adsorbate-free W(110), C atom (in C3NiO3; bonded to O and Ni) of the adsorbed product of the step Ni(CO)4 → Ni(CO)3* + CO*, coverage = 0.88/nm2
functional: r2SCAN+rVV10
remark: the product may have lower forms
C–O bond length: 1.14 Å
C–Ni bond length: 1.78 Å
z coordinate relative to the highest non-hydrogen atom of the slab without adsorbate: 3.6 Å

dmap adsorbed on Al/Cu-terminated η2-CuAl(001) (axes b < c < a), dmap: 1-dimethylamino-2-propoxide
functional: r2SCAN+rVV10//rev-vdW-DF2
remark: the same calculation in rev-vdW-DF2 missed its lab check
ΔEf [CH₄(g)/H₂O(g)/NH₃(g)/H₂(g) reference]: 2.63 eV

ZrO₂ in #137, point defect Ga_Zr
functional: HSE06 hybrid DFT
Ga dopant offset from the lattice site at q = +1: 0.23 Å

SiH(OH)₂-H + H₂O₂ reaction (Si–H oxidation, aqueous), concerted oxidation with 3 additional explicit waters, etchant concentration 1 mol L⁻¹
functional: PBE0-D3(BJ)/SMD//B3LYP-D4
remark: this method missed its lab check
G(reactant complex) − G(separated reactants) at 25 °C: 17.4 kJ mol⁻¹
free-energy barrier from the separated reactants for formation of the Si–O and H–O bonds with cleavage of the Si–H and O–O bonds at 25 °C: 108.7 kJ mol⁻¹
product-complex free energy at 25 °C, referenced to the free reactants: -438.3 kJ mol⁻¹

diffusion of the interstitial C along the (112)[1-10] symmetric tilt grain boundary in θ-CuAl2
functional: RPBE
remark: not checked against measurements; some host atoms leave their sites in the lowest form
migration barrier Em, [11̄0] direction: 1.38 eV
migration barrier Em, [111̄] direction: 1.38 eV
excess migration barrier over bulk for the easiest direction: 0.61 eV
migration barrier in the easiest direction minus the bulk's, plus the segregation energy: 0.33 eV

amorphous In-Ga-O with In:Ga = 1:5, O atom (bonded to 1 In and 2 Ga; 3.07 Å from the defect) at an O vacancy (charge 0; the missing O was bonded to 3 Ga; nearest metals Ga at 1.7 Å, Ga at 2.2 Å, Ga at 2.2 Å, Ga at 3.4 Å and Ga at 3.5 Å)
functional: r2SCAN meta-GGA
remark: such values missed their lab check; a learned potential made the glass; includes a lasting rearrangement of the glass
electric quadrupole coupling constant C_Q of the O-17 nucleus: 4.45 MHz
asymmetry ηQ of the quadrupole coupling tensor: 0.21

NF₃/Ta(110), clean surface, coverage 0.81 per nm², reacted: split into N (on Ta) and 3 × F (on Ta), 3 F-N bonds opened
functional: vdW-DF2
remark: the same calculation in r2SCAN+rVV10 missed its lab check; other products may be lower
E_ads for reactive adsorption from the gas phase (negative if exothermic): -15.23 eV

hydroxylated rutile SnO₂(110) with 4.7 terminal and 4.7 bridging OH groups per nm², reaction O-SnMe3* + H2O → O-SnMe2(OH)* + CH4 (co-reactant's ligand exchange; following O-H* + SnMe4 → O-SnMe3* + CH4; the grafted Sn is bonded to one O of the surface), surface cell area 1.29 nm²
functional: r2SCAN+rVV10
remark: other bonds change too; sensitive to the slab's thickness
zero-point vibrational energy (ZPVE) correction to the barrier height, measured from the adsorbed state: -0.16 eV
ΔE_ZPE of the TS with respect to the separated reactants: -0.05 eV
zero-point vibrational energy (ZPVE) correction to the reaction energy between separated reactants and separated products: 0.01 eV

α-cristobalite SiO2(101) with 4.9 single silanols per nm², band of the Mo-O stretch of O bonded to Mo (mixed with the Si-O stretch of O bonded to Mo and Si; the lower in wavenumber of 2 such; one mode per cell) at the reacting site after the step O-MoOCl3* + H → O-MoOCl2* + HCl (earlier: MoOCl4 binds at O-H and loses Cl as HCl), 1.6 nm² cell
functional: r2SCAN+rVV10
remark: the product may have lower forms
mean bond distance of the stretching bonds: 1.658 Å
Cartesian force constant of the bonded pair projected onto the bond axis: 53.3 eV/Å²
portion of the band attributable to the stated motion: 40 %

a-InGaZnO₄ surface at a coverage of 6.9 OH/nm², band of the bend of OH bonded to Ga and In (the 2nd highest in wavenumber of 3 such; one mode per cell) at the reacting site after the step O-H* + O-SiH2(NEt2)* → (O)2SiH2* + HNEt2 (earlier: SiH2(NEt2)2 binds at O-H and loses NEt2 as HNEt2), 1.2 nm² supercell
functional: DFT (PBEsol)
remark: not checked against measurements; one small patch, and a learned potential made the glass; the product may have lower forms
infrared intensity per cell for polarization perpendicular to the surface: 61 km/mol

C_O near the a-HfO₂/a-In₃GaZn₂O₈ interface, 6.4 Å from interface 2 on the amorphous In₃GaZn₂O₈ side
functional: TASK
remark: one site in one model; one charge is only metastable; the glass itself may hold the carrier; includes a wider rearrangement of the stack; the same calculation in HSE06 missed its lab check
Et − Ev (+5/+4), a-In₃GaZn₂O₈: -0.39 eV

amorphous In-Zn-O with In:Zn = 1:2, Zn atom (bonded to 4 O; 2.94 Å from the defect) at interstitial H (charge +1; as a hydroxyl; nearest metals Zn at 2.3 Å, Zn at 2.5 Å, Zn at 2.5 Å, In at 2.6 Å and Zn at 2.7 Å)
functional: HSE06 on r2SCAN geometries
remark: such values missed their lab check; a learned potential made the glass; the sign means little, as η is near 1
⁶⁷Zn quadrupole coupling constant (C_Q): 16.5 MHz